According to evGW0@PBEsol, Mg2GeTe4 [I-42m] (using the Mg2SiTe4 cell parameters) has a calculated band gap E_g of 2.07 eV.
According to GW (G0W0@r2SCAN), Li8Se3SO16 [P2] has a calculated band gap E_g of 7.47 eV.
At the r2SCAN+SOC level, UCo4Sn [F-43m] (uniaxial ε_[111] = +1.5%, ε_⊥ = 0) shows a calculated band gap E_g of 0.00 eV.
According to PBEsol+D3(BJ), ordered In0.6Ga0.4N [C2/m] has a calculated band gap E_g of 0.38 eV.
At the DFT (r2SCAN) level, ordered PbZnSe0.5Te1.5 [P-4m2] (at 3 GPa) shows a calculated band gap E_g of 0.00 eV.
According to HSEsol, LiO2I [C2/c] has a calculated band gap E_g of 1.12 eV.
At the hybrid DFT (HSE06) level, Y2SnC [P63/mmc] (uniaxial ε_[11-20] = -3.6%, ε_⊥ = 0) shows a calculated band gap E_g of 0.00 eV.
According to DFT (LDA), In3Al4As4Bi3 [R3m] has a calculated band gap E_g of 0.00 eV.
According to LDA+SOC, SnCdS2 [P-3m1] has a calculated band gap E_g of 0.00 eV.
At the DD-RSH-CAM level, ordered Mg0.5Cd0.5Se0.5Te0.5 [R3m] shows a calculated band gap E_g of 2.07 eV.
At the r2SCAN0 level, double perovskite Ba2ZnUO6 shows a calculated band gap E_g of 4.66 eV.
At the HSE12s level, GeTe3 [P4/mmm] shows a calculated band gap E_g of 0.00 eV.